DFT results

Task: estimate the SevenNet-l3i5 (machine-learned potential) result for Ta2Si3C5 [P3m1] (-1.5% uniaxial strain along [0001]) (remark: without LO-TO splitting).
Answer: highest phonon wavenumber at q = 0 (without LO–TO splitting) 863 cm^-1